First-principles data

the aqueous cleavage of the Si-N bond of Si(NH2)3-NH2 (a cluster model of silicon nitride) by H2PO4⁻, 3 further explicit waters, etchant at 1 mol/L, a second alternative to the lowest path found, associative path by PBE0-D3(BJ)/SMD//B3LYP-D4 (remark: this method missed its lab check; ωB97M-V's Si-N barriers are far below those from measured etch rates) => largest free energy barrier at 25 °C measured from the reactants or any preceding minimum 32.7 kJ/mol
Ge-Ge bond oxidation by aqueous peracetic acid (Ge cluster model Ge(GeH$_{3}$)$_{3}$-GeH$_{3}$), microsolvated by 3 additional waters, 1 mol/L etchant, concerted oxidation by PBE0-D3(BJ)/SMD//B3LYP-D4 (remark: this method missed its lab check; B3LYP-D4 and ωB97M-V disagree, so the saddle may be misplaced; ωB97M-V's barriers for Ge and SiGe are far above those from measured etch rates) => largest free energy barrier at 25 °C measured from the reactants or any preceding minimum 130.0 kJ/mol, log10 of the Eyring rate constant per bond (s⁻¹) at 25 °C and 1 M etchant -10.0
the aqueous cleavage of the Si-O bond of SiF3-OGe(OH)3 (a cluster model of SiGe's oxide) by HF2⁻, 3 further explicit waters, etchant at 1 mol/L, associative path by PBE0-D3(BJ)/SMD//B3LYP-D4 (remark: this method missed its lab check) => largest free energy barrier at 25 °C measured from the reactants or any preceding minimum 33.0 kJ/mol, log10 of the Eyring rate constant per bond (s⁻¹) at 25 °C and 1 M etchant 7.0
reaction of HF(aq) with the low-k SiOCH model cluster Si(OSiH$_{3}$)(OH)$_{2}$-CH$_{3}$ that cleaves the Si–C bond, plus 3 explicit H2O, etchant conc. 1 M, proceeding associatively on a path other than the lowest found by ωB97M-V/SMD//B3LYP-D4 (remark: this method missed its lab check) => largest free energy barrier at 25 °C measured from the reactants or any preceding minimum 165.8 kJ/mol